According to PET-OMat-S (machine-learned potential), Sr2Zn2In2CdGa3 in C2 has a volume of 24 Å³ per atom.